First-principles data

TiFePb (P6_3/mmc) by PET-OMat-S (machine-learned potential) (remark: not the ground state) => ΔE_f 0.2 eV per atom
C20H28Se4 (P-1) by TM (remark: doubtful: it includes the strain energy of another functional's geometry) => ΔE_f -0.1 eV per atom
Pt2Ni2Ge3Si (Pm) by LDA (remark: doubtful: it includes the strain energy of another functional's geometry) => ΔE_f -0.5 eV per atom
C6H8As2O4 (P2_1/c) by r2SCAN+D4 => ΔE_f -0.3 eV per atom
TiV2TaC4 (P2/m) by BEEF-vdW => ΔE_f -0.6 eV per atom
W2TiS6 (P-6m2) by MS1 (remark: doubtful: it includes the strain energy of another functional's geometry) => ΔE_f -0.9 eV per atom
Sc2CdGeO5 (P3m1) by r2SCAN+rVV10 => ΔE_f -2.5 eV per atom
WRhCoCu (F-43m) by HSE06 (remark: doubtful: it includes the strain energy of another functional's geometry) => ΔE_f 0.0 eV per atom